Calculated properties

- Ba1 Hg1 Na1 Sb1 (F-43m, #216): GGA-PBEsol volume 31.0 Å³/atom
- Co1 Te5 (P2/m, #10), at 1 GPa: BEEF-vdW volume 29.1 Å³/atom
- Ge3 O2 Se4 (P1, #1), +2.4% biaxial strain in the (010) plane, other dimensions held: r²SCAN (remark: without LO-TO splitting) highest zone-center phonon frequency 787 cm-1
- Ag2 Ca1 La1 (Immm, #71): AM05 density of states within about 0.4 eV of the Fermi level 0.693 states/eV per atom